DFT results

Measurements on Sn (phase not stated) find a work function of 4.42 eV (polycrystal, not well substantiated, contact potential difference). r²SCAN gives the hcp tin(101̄0) surface (11.7 Å thick) a work function of 4.19 eV.
PBEsol predicts that the Zn₂ZrGe₂(001) surface (Cmcm, No. 63) (7.6 Å thick) has a work function of 4.55 eV.
HSEsol gives the (100) surface of CaScPt2Al (I-4m2) (10.4 Å film) a work function of 3.49 eV.
PBEsol predicts that the (10-10) surface of In4PAs3 (R-3m) (3.4 Å film) has a work function of 4.51 eV.
LDA predicts that the Ge₅Si₃C₂(010) surface (Imm2, No. 44) (5.4 Å thick) has a work function of 4.81 eV.
LDA gives the AgAl₇(112̄0) surface (R3̄m, No. 166) (4.3 Å thick) a work function of 4.35 eV.
N12 gives the Y₂CoAl₄Ge₂(101) surface (I4/mmm, No. 139) (8.0 Å thick) a work function of 3.65 eV.
optB88-vdW gives the (110) surface of ZrV4Ru5 (P4/mmm) (6.3 Å film) a work function of 4.32 eV.
PBEsol gives the (10-11) surface of Mg3ZnAl3 (P63/m) (7.7 Å film) a work function of 3.98 eV.
r²SCAN gives the SrGa₂Al(001) surface (Pnma, No. 62) (11.4 Å thick) a work function of 3.49 eV.
LDA gives the VIr₃In₂(110) surface (P4/mmm, No. 123) (6.2 Å thick) a work function of 4.72 eV.
r²SCAN gives the AgCu₆(110) surface (Immm, No. 71) (10.5 Å thick) a work function of 4.71 eV.
PBEsol predicts that the (001) surface of Cs2AgCl (Cmcm) (19.5 Å film) has a work function of 2.00 eV.
HSE06 gives a slab model of the (111) surface of Ir₃Rh (roughly 9 Å in thickness, outermost Rh sites occupied by Co) (remark: doubtful) a work function of 5.44 eV.
PBEsol gives the (110) surface of BiTeS (C2/m) (16.4 Å film) a work function of 4.46 eV.
PBEsol predicts that the SrCa₃Rh(001) surface (P1̄, No. 2) (14.1 Å thick) has a work function of 2.63 eV.
MS-B86bl gives the ZrPd₅In₄(110) surface (P4/mmm, No. 123) (9.4 Å thick) a work function of 4.21 eV.
r²SCAN predicts that the Nb₂WMo(110) surface (P4/mmm, No. 123) (9.0 Å thick) has a work function of 4.57 eV.
PBEsol gives the (10-10) surface of La6In2Al (P-62m) (7.3 Å film) a work function of 3.09 eV.
LDA predicts that the (100) surface of Ba6Au2Al (Fmmm) (5.7 Å film) has a work function of 1.20 eV.
PBEsol predicts that the CeCuOTe(101) surface (P4/nmm, No. 129) (11.1 Å thick) has a work function of 3.54 eV.
PBEsol gives the Sc₄AgZn₂Al(101̄0) surface (R3̄m, No. 166) (4.1 Å thick) a work function of 3.53 eV.
HISS gives the (110) surface of Sc5ZrAu4 (P4/mmm) (7.0 Å film) a work function of 3.50 eV.
BLYP predicts that the AgSnBi(110) surface (I4mm, No. 107) (11.9 Å thick) has a work function of 3.77 eV.
r2SCAN+D4+SOC predicts that the BaLaBi(100) surface (I4/mmm, No. 139) (9.9 Å thick) has a work function of 2.38 eV.
r2SCAN+SOC predicts that the Ti₂TaMo₃(110) surface (P4mm, No. 99) (8.9 Å thick) has a work function of 4.59 eV.
PBEsol predicts that the Sc₄ZrRh₅(110) surface (P4/mmm, No. 123) (4.5 Å thick) has a work function of 3.84 eV.
HSE06 gives the (110) surface of Mn2IrSi (F-43m) (4.1 Å film) a work function of 3.98 eV.
BLYP predicts that the Ir₅RhAl₆(010) surface (Cmmm, No. 65) (6.3 Å thick) has a work function of 4.48 eV.
HSEsol predicts that the ZrTi₂In₅(100) surface (I4/mmm, No. 139) (6.4 Å thick) has a work function of 4.25 eV.
HSE06 predicts that a slab model of the (0001) surface of MnIr₂Al₄ (slab thickness of about 13 Å, indexed in the ordered cell, Al atoms nearest the surface replaced with Ga) (remark: doubtful) has a work function of 4.26 eV.
HISS+SOC gives the (100) surface of MoRu2Ni (Imm2) (8.1 Å film) a work function of 4.40 eV.